DFT results

Calculations on Fe2NiPt8 (C2/m) with r2SCAN yield an electrons per atom (filled shells, Fe 3d) of 6.4, a band centre from the Fermi level (filled shells, Fe 3d) of -3.88 eV, an electrons per atom (filled shells, Ni 3d) of 8.7, a band centre from the Fermi level (filled shells, Ni 3d) of -1.95 eV, an electrons per atom (filled shells, Pt 5d) of 9.0 and a band centre from the Fermi level (filled shells, Pt 5d) of -3.55 eV.
Calculations on C₁₄H₁₄N₂O₄S (P-1) with r2SCAN+rVV10 yield an electrons per atom (filled shells, C 2p) of 2.8, a band centre from the valence band top (filled shells, C 2p) of -4.68 eV, an electrons per atom (filled shells, H 1s) of 0.7, a band centre from the valence band top (filled shells, H 1s) of -5.44 eV, an electrons per atom (filled shells, O 2p) of 4.6 and a band centre from the valence band top (filled shells, O 2p) of -3.83 eV.
With r2SCAN, we obtain for Ge₂ON₂ (Cmc2₁) an electrons per atom (filled shells, Ge 4s) of 0.8, a band centre from the valence band top (filled shells, Ge 4s) of -9.52 eV, an electrons per atom (filled shells, Ge 4p) of 1.1, a band centre from the valence band top (filled shells, Ge 4p) of -4.29 eV, an electrons per atom (filled shells, O 2p) of 5.0 and a band centre from the valence band top (filled shells, O 2p) of -2.76 eV.
With r2SCAN, we obtain for Tl₄CaCdO₈ (R3m) an electrons per atom (filled shells, Tl 6s) of 0.8, a band centre from the Fermi level (filled shells, Tl 6s) of -5.00 eV, an electrons per atom (filled shells, Tl 6p) of 0.7, a band centre from the Fermi level (filled shells, Tl 6p) of -2.66 eV, an electrons per atom (filled shells, Cd 4d) of 9.9 and a band centre from the Fermi level (filled shells, Cd 4d) of -6.07 eV.
With r2SCAN+rVV10, we obtain for Cs2PdSeS (Imm2) an electrons per atom (filled shells, Cs 5p) of 5.9, a band centre from the valence band top (filled shells, Cs 5p) of -8.93 eV, an electrons per atom (filled shells, Pd 4d) of 9.0, a band centre from the valence band top (filled shells, Pd 4d) of -2.42 eV, an electrons per atom (filled shells, Se 4p) of 4.9 and a band centre from the valence band top (filled shells, Se 4p) of -2.24 eV.
With r2SCAN, we obtain for SrPtZnGe₂ (I-4m2) an electrons per atom (filled shells, Pt 5d) of 9.2, a band centre from the Fermi level (filled shells, Pt 5d) of -3.40 eV, an electrons per atom (filled shells, Zn 3d) of 10, a band centre from the Fermi level (filled shells, Zn 3d) of -7.66 eV, an electrons per atom (filled shells, Ge 4s) of 1.6 and a band centre from the Fermi level (filled shells, Ge 4s) of -8.89 eV.
Calculations on La₂Pt₂GeAs (P-6m2) with r2SCAN yield an electrons per atom (filled shells, As 4p) of 3.7 and a band centre from the Fermi level (filled shells, As 4p) of -3.37 eV.
Calculations on VNi5In (P4/mmm) with r2SCAN yield an electrons per atom (filled shells, V 3d) of 3.9, a band centre from the Fermi level (filled shells, V 3d) of -3.11 eV, an electrons per atom (filled shells, Ni 3d) of 8.9, a band centre from the Fermi level (filled shells, Ni 3d) of -2.33 eV, an electrons per atom (filled shells, In 5s) of 1.3 and a band centre from the Fermi level (filled shells, In 5s) of -6.19 eV.
Calculations on Tl3Bi2CrTe6 (C2/m) with r2SCAN+rVV10 yield an electrons per atom (filled shells, Cr 3d) of 4.8, a band centre from the Fermi level (filled shells, Cr 3d) of -2.52 eV, an electrons per atom (filled shells, Te 5s) of 1.8, a band centre from the Fermi level (filled shells, Te 5s) of -11.21 eV, an electrons per atom (filled shells, Te 5p) of 4.4 and a band centre from the Fermi level (filled shells, Te 5p) of -2.70 eV.
Calculations on Zr₄Ge₂CN (P-3m1) with r2SCAN yield an electrons per atom (filled shells, C 2p) of 3.3, a band centre from the Fermi level (filled shells, C 2p) of -3.32 eV, an electrons per atom (filled shells, N 2p) of 4.0 and a band centre from the Fermi level (filled shells, N 2p) of -5.44 eV.
With r2SCAN, we obtain for Chevrel-phase TlMo₆S₈ an electrons per atom (filled shells, Tl 6s) of 1.9, a band centre from the Fermi level (filled shells, Tl 6s) of -4.48 eV, an electrons per atom (filled shells, Tl 6p) of 1.0, an electrons per atom (filled shells, Mo 4d) of 5.1, a band centre from the Fermi level (filled shells, Mo 4d) of -2.69 eV and an electrons per atom (filled shells, S 3p) of 4.4.
With r2SCAN, we obtain for GeAs₂O₇ (P-1) an electrons per atom (filled shells, As 4p) of 1.2, a band centre from the valence band top (filled shells, As 4p) of -5.01 eV, an electrons per atom (filled shells, O 2p) of 4.9 and a band centre from the valence band top (filled shells, O 2p) of -2.53 eV.
Calculations on Y3CoRu2 (P4/mmm) with r2SCAN yield an electrons per atom (filled shells, Y 4d) of 2.1, a band centre from the Fermi level (filled shells, Y 4d) of -1.71 eV, an electrons per atom (filled shells, Co 3d) of 7.8, a band centre from the Fermi level (filled shells, Co 3d) of -1.45 eV, an electrons per atom (filled shells, Ru 4d) of 7.5 and a band centre from the Fermi level (filled shells, Ru 4d) of -1.42 eV.
Calculations on CuFeTeO₆ (P4₂nm) with r2SCAN+U yield an electrons per atom (filled shells, Te 5p) of 1.2, a band centre from the valence band top (filled shells, Te 5p) of -5.79 eV, an electrons per atom (filled shells, O 2p) of 5.1 and a band centre from the valence band top (filled shells, O 2p) of -2.94 eV.
With r2SCAN, we obtain for Zr₂CoAg (P4/mmm) an electrons per atom (filled shells, Zr 4d) of 3.2, a band centre from the Fermi level (filled shells, Zr 4d) of -2.01 eV, an electrons per atom (filled shells, Co 3d) of 7.7, a band centre from the Fermi level (filled shells, Co 3d) of -2.56 eV, an electrons per atom (filled shells, Ag 4d) of 9.7 and a band centre from the Fermi level (filled shells, Ag 4d) of -5.36 eV.
With r2SCAN, we obtain for CaNb₂Ga₄ (I4/mmm) an electrons per atom (filled shells, Nb 4d) of 4.4, a band centre from the Fermi level (filled shells, Nb 4d) of -1.91 eV, an electrons per atom (filled shells, Ga 4s) of 1.1, a band centre from the Fermi level (filled shells, Ga 4s) of -6.68 eV, an electrons per atom (filled shells, Ga 4p) of 2.3 and a band centre from the Fermi level (filled shells, Ga 4p) of -2.86 eV.